elementary silicon diffusion step along the O–Si⁴⁺–O linkage in model A of the Si(001)–SiO$_2$ boundary (around site 16, Si–O–Si = 140° and 162°)
functional: HSE06 (VASP, on relaxed structures, force limit: 0.015)
E$_{final}$ − E$_{initial}$ for the jump: 1.15 eV

H hopping along Si⁰-Si³⁺-O at a Si(110)/SiO2 interface, model H (entry 52: Si-Si 2.31 Å, Si-O-Si 146°) at +1.0% strain with charge +1
functional: HSE06 (VASP, on relaxed structures, arrangements: 3)
E$_{final}$ − E$_{initial}$ for the jump: 0.230 eV